When gaseous W(PF3)5 is calculated with PBE0-D3(BJ), the minimum W-P distance from the central atom to a ligand is 2.235 Å, the upper end of the range of central W to ligand P distances is 2.340 Å, the IAO charge on the central W is -0.65 e and the net atomic charge of the central tungsten atom by Bader partitioning is 0.74 e.